DFT results

Task: estimate the harmonic transition-state theory on RPBE//rev-vdW-DF2 result for the reaction C2H6* → 2 CH3* on Si-terminated C54-TiSi2(111).
Answer: base-10 logarithm of the per-site reverse rate constant in s⁻¹ at 300 °C and unit coverages -5.7 and log₁₀ of the surface reaction probability per collision from the gas phase at 300 °C -25.2

Task: estimate the harmonic transition-state theory on r2SCAN+rVV10//rev-vdW-DF2 result for the reaction Ru(Me-amd)(CO)2* → Ru(Me-amd)(CO)* + CO* on Ru(10-11) (Me-amd: N,N'-dimethylacetamidinate) (remark: the same calculation in rev-vdW-DF2 missed its lab check on barriers; close to its periodic image, so may depend on the cell's size).
Answer: base-10 logarithm of the per-site reverse rate constant in s⁻¹ at 300 °C and unit coverages 7.3

Task: estimate the harmonic transition-state theory on r2SCAN+rVV10//rev-vdW-DF2 result for bond cleavage in Mo(NH)Br* yielding Mo(NH)* and Br* on the Mo/N-terminated (001) facet of β-phase Mo2N (remark: the same calculation in rev-vdW-DF2 missed its lab check on barriers; the program warned about an electronic state; the saddle has no imaginary mode on a rigid slab).
Answer: base-10 logarithm of the per-site reverse rate constant in s⁻¹ at 300 °C and unit coverages 11.3

Q: What does harmonic transition-state theory on optB88-vdW//rev-vdW-DF2 give for the reaction CH2OH* → CH2* + OH* on Si-terminated TaSi2(10-12) (remark: the same calculation in rev-vdW-DF2 missed its lab check on barriers; the surface itself rearranges)?
A: The base-10 logarithm of the per-site reverse rate constant in s⁻¹ at 300 °C and unit coverages is -4.4.

Q: What does harmonic transition-state theory on optB88-vdW//rev-vdW-DF2 give for the reaction MoF6* + B* → MoF5* + BF* on Mo(110) precovered with 23.2 B per nm² (1.12 nm² cell) (remark: the same calculation in rev-vdW-DF2 missed its lab check on clean surfaces' barriers; a ligand has nearly left the adsorbed molecule; only an estimate, as no saddle converged)?
A: The base-10 logarithm of the per-site reverse rate constant in s⁻¹ at 300 °C and unit coverages is -2.4.

Q: What does harmonic transition-state theory on optB88-vdW//rev-vdW-DF2 give for the reaction HI* + O* → OH* + I* on Al-terminated γ-TiAl(110) (remark: the same calculation in rev-vdW-DF2 missed its lab check on barriers; a lower minimum than the products' lies just after the saddle)?
A: The base-10 logarithm of the per-site reverse rate constant in s⁻¹ at 300 °C and unit coverages is 9.8.

Task: estimate the harmonic transition-state theory on RPBE//rev-vdW-DF2 result for BN* dissociation to B* and N* on the Ni/Si-terminated NiSi(111) surface (remark: a lower minimum than the products' lies just after the saddle; the barrier may be far too high, as the path may not begin at the reactant's lowest pose).
Answer: base-10 logarithm of the per-site reverse rate constant in s⁻¹ at 300 °C and unit coverages 2.4

Task: estimate the harmonic transition-state theory on rev-vdW-DF2 result for the reaction SiH3SiH2* → SiH3* + SiH2* on Si-terminated MnP-type RhSi(011) (axes b < a < c) (remark: this method missed its lab check on barriers; the saddle has no imaginary mode on a rigid slab; the saddle is mainly another motion than the bond's breaking).
Answer: base-10 logarithm of the per-site reverse rate constant in s⁻¹ at 300 °C and unit coverages 3.8

Task: estimate the harmonic transition-state theory on r2SCAN+rVV10//rev-vdW-DF2 result for loss of one Br atom from adsorbed MoOBr4 to the surface, forming MoOBr3* and Br*, on Si-terminated MoSi2(112) in the tetragonal phase (remark: the same calculation in rev-vdW-DF2 missed its lab check on barriers; further bonds break past the saddle).
Answer: base-10 logarithm of the per-site reverse rate constant in s⁻¹ at 300 °C and unit coverages -2.0 and log₁₀ of the surface reaction probability per collision from the gas phase at 300 °C 0.0

Task: estimate the harmonic transition-state theory on rev-vdW-DF2 result for CHCHC(ads) → CHC(ads) + CH(ads) on Si-terminated t-WSi2(112) (remark: this method missed its lab check on barriers; the surface itself rearranges; a much lower path may exist).
Answer: base-10 logarithm of the per-site reverse rate constant in s⁻¹ at 300 °C and unit coverages -5.6

Q: What does harmonic transition-state theory on RPBE//rev-vdW-DF2 give for the elementary step SiF4* → SiF3* + F* on the Ni-terminated (100) surface of δ-Ni2Si (axes b < a < c)?
A: The base-10 logarithm of the per-site reverse rate constant in s⁻¹ at 300 °C and unit coverages is 3.1 and the log₁₀ of the surface reaction probability per collision from the gas phase at 300 °C is -14.0.

Task: estimate the harmonic transition-state theory on r2SCAN+rVV10//rev-vdW-DF2 result for the reaction of adsorbed RuCl2(CO)3 with adsorbed Al to form adsorbed RuCl(CO)3 and adsorbed AlCl on the Al-terminated (100) facet of RuAl (remark: the same calculation in rev-vdW-DF2 missed its lab check on barriers).
Answer: base-10 logarithm of the per-site reverse rate constant in s⁻¹ at 300 °C and unit coverages 7.8

Task: estimate the harmonic transition-state theory on r2SCAN+rVV10//rev-vdW-DF2 result for bromine transfer from adsorbed Ta(NH2)Br4 to the N-terminated ε-TaN(10-11) surface to form adsorbed Ta(NH2)Br3 (remark: the same calculation in rev-vdW-DF2 missed its lab check on barriers; no saddle, as the path falls straight to the products; a reactant or product has no intact minimum).
Answer: base-10 logarithm of the per-site reverse rate constant in s⁻¹ at 300 °C and unit coverages -4.3

Task: estimate the harmonic transition-state theory on optB88-vdW//rev-vdW-DF2 result for the reaction of Ni(tmeda)Cl2* with AlI3* to form Ni(tmeda)Cl* and AlClI3* on Al/Ni-terminated NiAl(110) (tmeda: tetramethylethylenediamine) (remark: the same calculation in rev-vdW-DF2 missed its lab check on barriers; an adsorbate has partly split; the saddle is mainly another motion than the bond's breaking; further bonds break past the saddle).
Answer: base-10 logarithm of the per-site reverse rate constant in s⁻¹ at 300 °C and unit coverages 2.5

Task: estimate the harmonic transition-state theory on rev-vdW-DF2 result for the reaction of adsorbed HI with adsorbed F to form adsorbed HF and adsorbed I on rhodium (111) (remark: this method missed its lab check on barriers; no saddle, as the path falls straight to the products).
Answer: base-10 logarithm of the per-site reverse rate constant in s⁻¹ at 300 °C and unit coverages -2.8

Q: What does harmonic transition-state theory on RPBE//rev-vdW-DF2 give for the reaction CH3CH2CH2CH3* → CH3CH2CH2CH2* + H* on Ru/Si-terminated CsCl-type RuSi(110)?
A: The base-10 logarithm of the per-site reverse rate constant in s⁻¹ at 300 °C and unit coverages is 8.5 and the log₁₀ of the surface reaction probability per collision from the gas phase at 300 °C is -17.3.

Task: estimate the harmonic transition-state theory on rev-vdW-DF2 result for the reaction Ir(CH3C(O)CHC(CH2)O)(CO)2* → Ir(CO)2* + CH3C(O)CHC(CH2)O* on Si-terminated IrSi(011) (axes b < a < c) (remark: this method missed its lab check on barriers).
Answer: base-10 logarithm of the per-site reverse rate constant in s⁻¹ at 300 °C and unit coverages -2.3

Q: What does harmonic transition-state theory on r2SCAN+rVV10//rev-vdW-DF2 give for the dissociation of adsorbed Al(C2H5)2Br into adsorbed Al(C2H5)Br and C2H5 on the Al-terminated Al3Ti(110) surface (remark: the same calculation in rev-vdW-DF2 missed its lab check on barriers; no saddle, as the path falls straight to the products; a reactant or product has no intact minimum)?
A: The base-10 logarithm of the per-site reverse rate constant in s⁻¹ at 300 °C and unit coverages is 11.3.

Task: estimate the harmonic transition-state theory on r2SCAN+rVV10//rev-vdW-DF2 result for the reaction CH3NH2* → CH3NH* + H* on Si-terminated NbSi2(10-12) (remark: the same calculation in rev-vdW-DF2 missed its lab check on barriers).
Answer: base-10 logarithm of the per-site reverse rate constant in s⁻¹ at 300 °C and unit coverages -2.9 and log₁₀ of the surface reaction probability per collision from the gas phase at 300 °C -1.4

Q: What does harmonic transition-state theory on optB88-vdW//rev-vdW-DF2 give for the Langmuir–Hinshelwood step CuI(ad) + Al(N(CH3)2)3(ad) → Cu(ad) + Al(N(CH3)2)3I(ad) on Al-terminated θ-CuAl2(001) (remark: the same calculation in rev-vdW-DF2 missed its lab check on barriers; the surface itself rearranges; the saddle is only one stage's, and another may be higher; DFT didn't follow the whole path)?
A: The base-10 logarithm of the per-site reverse rate constant in s⁻¹ at 300 °C and unit coverages is 3.6.

Task: estimate the harmonic transition-state theory on r2SCAN+rVV10//rev-vdW-DF2 result for CCC* dissociation into C2* and C* on the Al/Co-terminated CoAl(110) surface (remark: the same calculation in rev-vdW-DF2 missed its lab check on barriers; the program warned about an electronic state; the slab's lower magnetic state isn't used).
Answer: base-10 logarithm of the per-site reverse rate constant in s⁻¹ at 300 °C and unit coverages 3.8

Q: What does harmonic transition-state theory on RPBE//rev-vdW-DF2 give for the H-loss step CH3CH2CH3* → CH3CH2CH2* + H* on the ScSi(010) slab (Sc/Si-terminated, bulk cell edges c < a < b) (remark: the program warned about an electronic state)?
A: The base-10 logarithm of the per-site reverse rate constant in s⁻¹ at 300 °C and unit coverages is 1.9 and the log₁₀ of the surface reaction probability per collision from the gas phase at 300 °C is -15.5.

Q: What does harmonic transition-state theory on RPBE//rev-vdW-DF2 give for the reaction WBr5* + Al* → WBr4* + AlBr* on the W(110) surface (remark: the saddle has no imaginary mode on a rigid slab; close to its periodic image, so may depend on the cell's size; further bonds break past the saddle)?
A: The base-10 logarithm of the per-site reverse rate constant in s⁻¹ at 300 °C and unit coverages is 3.2.

Q: What does harmonic transition-state theory on RPBE//rev-vdW-DF2 give for SiHI* → SiH* + I* on Co/Si-terminated CoSi(100)?
A: The base-10 logarithm of the per-site reverse rate constant in s⁻¹ at 300 °C and unit coverages is 11.1.

Task: estimate the harmonic transition-state theory on optB88-vdW//rev-vdW-DF2 result for CH3C* dissociation into CH3* and C* on the Al/Sc-terminated Al3Sc(111) surface (remark: the same calculation in rev-vdW-DF2 missed its lab check on barriers; an adsorbed atom has sunk below the surface).
Answer: base-10 logarithm of the per-site reverse rate constant in s⁻¹ at 300 °C and unit coverages -5.0

Task: estimate the harmonic transition-state theory on rev-vdW-DF2 result for the AlH(CH3)2Cl* + TaCl4* → Ta(CH3)Cl4* + AlH(CH3)Cl* step on the (110) surface of Al3Ta with Al termination (remark: this method missed its lab check on barriers; the saddle is only one stage's, and another may be higher; the barrier may be too low, as DFT didn't follow the whole path; DFT didn't follow the whole path).
Answer: base-10 logarithm of the per-site reverse rate constant in s⁻¹ at 300 °C and unit coverages -1.8

Q: What does harmonic transition-state theory on RPBE//rev-vdW-DF2 give for the reaction Si(CH3)3(OC(CF3)(CHC(CF3)(O)))* → hfac* + Si(CH3)3* on Ir(111) (hfac: hexafluoroacetylacetonate)?
A: The base-10 logarithm of the per-site reverse rate constant in s⁻¹ at 300 °C and unit coverages is -0.2 and the log₁₀ of the surface reaction probability per collision from the gas phase at 300 °C is -26.6.

Q: What does harmonic transition-state theory on rev-vdW-DF2 give for Si2H6* → SiH3SiH2* + H* on Co/Si-terminated CoSi2(110) (remark: this method missed its lab check on barriers; a bond is so stretched that an adsorbate may be little more than its pieces; it probably has a faster way to split; no saddle was found on the path; a reactant or product has no intact minimum; further bonds break past the saddle)?
A: The base-10 logarithm of the per-site reverse rate constant in s⁻¹ at 300 °C and unit coverages is -0.3.